Simulation summary

PBEsol gives AgZr6Sn in P-6m2 an electronic density of states near the Fermi level (within about 0.2 eV) of 1.026 states/eV per atom, an arithmetic mean of the Voigt and Reuss shear moduli of 38.02 GPa, a Hill-averaged Young's modulus of 102.2 GPa, a c11 of 161.7 GPa, a c12 of 96.10 GPa and a c13 of 71.21 GPa. optB88-vdW gives monoclinic RuGe2 in C2/m, no. 12 (at 5 gigapascals) an electronic density of states near the Fermi level (within about 0.2 eV) of 0.221 states/eV per atom. r²SCAN gives triclinic Ba3SrN4Br2 in P1, no. 1 (in the Ba3SrN4I2 lattice) an electronic density of states near the Fermi level (within about 0.2 eV) of 0.484 states/eV per atom. rSCAN gives cubic Mo3Pd in Pm-3n, no. 223 an electronic density of states near the Fermi level (within about 0.2 eV) of 0.965 states/eV per atom.